Calculated properties

formula  space group  system  theory  remark  result
SiO₂/4H-SiC(112̄0) stack  -  Si atom (bonded to 2 O at 1.63 to 1.77 Å and 2 C at 1.86 to 1.88 Å; 3.2 Å from the defect's centre; 0.7 Å into the 4H-SiC from the interface) at a Si vacancy (charge +1; spin moment 1 μB; 0.7 Å into the 4H-SiC from the interface) in a stack  PBEsol ΔSCF on HSE06 geometries  atoms' shifts narrowly missed their lab check; one small model of the interface; the mean of any spin-split line; includes a wider rearrangement of the stack; atoms move off their sites; the frozen core made Si's shifts 12% too large in test molecules  core-level Si 2p binding-energy shift (relative to the same atom without the defect) 1.51 eV
4H-silicon carbide  P6₃mc, no. 186  titanium on the silicon site next to hydrogen in an interstitial position (Ti_Si–Hᵢ), 4H polytype, charge +1, on the Si site with 4 C at 1.88 to 1.89 Å, atom: Si with 4 C at 1.84 to 1.98 Å and 1 Ti at 2.57 Å, 2.6 Å from the defect  HSE06 ΔSCF on r²SCAN geometries  such values missed their lab check; the frozen core may make Si's shifts 10 to 20% too large  core-level Si 2p binding-energy shift (relative to the same site in the perfect crystal) 0.63 eV; core-level Si 2p binding-energy shift (relative to the mean over Si's sites in the perfect crystal) 0.64 eV
HfO₂/SiO₂ on strained Si₀.₇₅Ge₀.₂₅(001) with the in-plane lattice constant of Si  -  Si atom (bonded to 2 O at 1.61 to 1.89 Å, 1 S at 2.06 Å and 1 Si at 2.35 Å; bonded to the added S; at the Si0.75Ge0.25/SiO2 interface at the channel's upper face) at a Si dangling bond (backed by one Ge, one O and one Si) with added S (charge +1; at the Si0.75Ge0.25/SiO2 interface at the channel's upper face) in a stack  PBEsol ΔSCF on HSE06 geometries  atoms' shifts narrowly missed their lab check; one small model of the interface; the alloy is an ordered stand-in; the defect has rebonded away from its first site; the frozen core made Si's shifts 12% too large in test molecules  core-level Si 2p binding-energy shift (relative to the same atom without the defect) 1.55 eV; initial-state part of the Si 2p shift (relative to the same atom without the defect) 1.72 eV; final-state (screening) part of the Si 2p shift (relative to the same atom without the defect) -0.17 eV
m-phase HfO₂(001) on an amorphous SiO₂ layer  -  Si atom (bonded to 3 O at 1.61 to 1.67 Å and 1 Si at 2.47 Å; 1.3 Å from the defect's centre; 5.0 Å into the amorphous SiO2 from the interface) at an O vacancy (charge 0; 4.9 Å into the amorphous SiO2 from the interface) in a stack  r²SCAN ΔSCF on HSE06 geometries  atoms' shifts narrowly missed their lab check; one small model of the interface; the frozen core made Si's shifts 12% too large in test molecules  core-level Si 2p binding-energy shift (relative to the mean line inside the amorphous SiO2 without the defect) -0.85 eV
Si₀.₇₅Ge₀.₂₅(110)/SiO₂ heterostructure with the Si₀.₇₅Ge₀.₂₅ epitaxially strained to Si  -  Si atom (bonded to 1 F at 1.60 Å and 3 Si at 2.34 to 2.36 Å; bonded to the added F; 0.8 Å into the Si0.75Ge0.25 from the interface) at a Si dangling bond (backed by three Si, a centre of the Pb family) with added F (charge 0; 0.1 Å into the Si0.75Ge0.25 from the interface) in a stack  HSE06 ΔSCF  atoms' shifts narrowly missed their lab check; one small model of the interface; the frozen core made Si's shifts 12% too large in test molecules  core-level Si 2p binding-energy shift (relative to the mean line inside the Si0.75Ge0.25 without the defect) 0.85 eV
SiO₂/Si(110)  -  Si atom (bonded to 1 F at 1.59 Å, 2 O at 1.60 to 1.61 Å and 1 Si at 2.32 Å; bonded to the added F; 1.3 Å into the amorphous SiO2 from the interface) at a Si dangling bond (backed by two O and one Si) with added F (charge 0; 1.7 Å into the amorphous SiO2 from the interface) in a stack  HSE06 ΔSCF  atoms' shifts narrowly missed their lab check; one small model of the interface; the frozen core made Si's shifts 12% too large in test molecules  core-level Si 2p binding-energy shift (relative to the same atom without the defect) 0.85 eV
HfO2/SiO2 on Si(001)  -  Si atom (bonded to 4 O at 1.61 to 1.63 Å; 3.0 Å from the defect's centre; 1.1 Å into the amorphous SiO2 from the SiO2/HfO2 interface nearest the channel's upper face) at an O vacancy (charge 0; 0.9 Å into the amorphous SiO2 from the SiO2/HfO2 interface nearest the channel's upper face) in a stack  r²SCAN ΔSCF on HSE06 geometries  atoms' shifts narrowly missed their lab check; one small model of the interface; includes a wider rearrangement of the stack; its carriers may lie in a trap of the stack's own; atoms move off their sites; a lower structure may be missing; the frozen core made Si's shifts 12% too large in test molecules; includes this model's interface dipole; not converged with the cell's size  core-level Si 2p binding-energy shift (relative to the mean line inside the Si without the defect) 3.76 eV
model 2 of an amorphous SiO₂ film on amorphous InGaZnO₄  -  Si atom (bonded to 3 O at 1.59 to 1.64 Å and 1 F at 1.62 Å; bonded to the added F; 0.5 Å into the amorphous SiO2 from the interface) at an O vacancy with added H and F (charge +2; 0.9 Å into the amorphous InGaZnO4 from the interface) in a stack  PBEsol ΔSCF on HSE06 geometries  atoms' shifts narrowly missed their lab check; one small model of the interface; the frozen core made Si's shifts 12% too large in test molecules  core-level Si 2p binding-energy shift (relative to the same atom without the defect) 1.53 eV; initial-state part of the Si 2p shift (relative to the same atom without the defect) 1.37 eV; final-state (screening) part of the Si 2p shift (relative to the same atom without the defect) 0.16 eV
polar-oriented Al₀.₂₅Ga₀.₇₅N with Si₃N₄ overlayers  -  Si atom (bonded to 3 N at 1.71 to 1.77 Å and 1 Se at 2.29 Å; bonded to the added Se; 2.1 Å into the amorphous Si3N4 from the interface at the metal face (0001) of Al0.25Ga0.75N) at an N dangling bond (backed by two Si and one Al) with Se in place of the N (charge +1; spin moment 1 μB; 1.4 Å into the amorphous Si3N4 from the interface at the metal face (0001) of Al0.25Ga0.75N) in a stack  r²SCAN ΔSCF on HSE06 geometries  atoms' shifts narrowly missed their lab check; one small model of the interface; the mean of any spin-split line; its carriers may lie in a trap of the stack's own; the frozen core made Si's shifts 12% too large in test molecules  core-level Si 2p binding-energy shift (relative to the same atom without the defect) -0.03 eV
Si₄O₅N₂/Si(001)  -  Si atom (bonded to 2 O at 1.63 Å and 2 N at 1.71 to 1.78 Å; bonded to the added O; 4.1 Å into the amorphous Si4O5N2 from the interface) at a Si dangling bond (backed by two N and one O) with added OH (charge 0; 4.2 Å into the amorphous Si4O5N2 from the interface) in a stack  PBEsol ΔSCF on HSE06 geometries  atoms' shifts narrowly missed their lab check; one small model of the interface; the frozen core made Si's shifts 12% too large in test molecules; includes this model's interface dipole  core-level Si 2p binding-energy shift (relative to the mean line inside the Si without the defect) 3.19 eV; initial-state part of the Si 2p shift (relative to the mean line inside the Si without the defect) 1.45 eV; final-state (screening) part of the Si 2p shift (relative to the mean line inside the Si without the defect) 1.74 eV